Simulation summary

Crystal	Symmetry	System	Functional	Remark	Result
Ti5In	P-62m	(10-10) slab, 17.5 Å film	rev-vdW-DF2	-	electron work function 3.0 eV
Sr2Pd2Zn3	C2/m	point defect B_{i}^×, 28-atom cell	DFT (r2SCAN)	-	DOS near EF (about ±0.4 eV) 0.408 states/eV per atom
Mg6CdZnS8	P4/mmm	point defect Bi_{S} (next to 6 Mg), 1 in 16	DFT (r2SCAN)	doubtful	cell spin magnetic moment 0.333 μB; maximum local spin moment 0.111 μB
LaPrNi4In2	C2/m	-	MACE-MPA-0 (machine-learned potential)	-	Voigt–Reuss–Hill shear modulus 29.68 GPa; Hill-averaged Young's modulus 78.11 GPa; maximum zone-centre vibrational frequency of the computational cell 211.3 cm⁻¹; alloy formation enthalpy from the Pmma parent compounds PrNi2In and LaNi2In -0.361 meV per atom; Hill-averaged Poisson ratio 0.316; longitudinal sound velocity vl (polycrystalline) 3.719 km/s
Mg2CdSe2Te	Cmc2_1	-	HLE16	-	ε∞ (isotropic average) 4.370; long-wavelength refractive index n∞ averaged over polarisation directions 2.090
LaAuInGa2	-	(100) film, about 9 Å thick ({100} on the underlying tetragonal axes), with Sn for the outermost Ga	MS-B86bl	-	DOS near EF (about ±0.2 eV) 0.390 states/eV per atom
RbAlC2O6	R-3	point defect v_{Rb}^×, 40-atom cell, from the pure elements	PET-OMat-S (machine-learned potential)	-	formation energy 3.9 eV
Cs2Rh2NiS4	-	(110) film, about 8 Å thick (on the ordered crystal's own axes), with Te for the outermost S	DFT (PBEsol)	doubtful	magnetic moment per atom 0.0 Bohr magnetons per atom
tellurium dioxide	Fdd2	(010) slab, 7.9 Å film	PBEsol+D3(BJ)	-	VBM depth below vacuum 5.7 eV
Ga8As5Sb3	P-4	point defect Ga_{Sb}^× (site 1 of 2), 32-atom cell	DFT (PBEsol)	-	calculated energy gap between occupied and unoccupied states 0.000 eV
ScMo2Fe9	R-3m	point defect Sc_{Mo}^×, 36-atom cell	DFT (r2SCAN)	doubtful: a reported test of magnetic order or of stability may not show what is said of it	cell spin magnetic moment 53.42 μB
PbTi3O7	P2_1/m	point defect Li_{Pb}, 1 in 4	r2SCAN+rVV10	-	maximum local spin moment 0.197 μB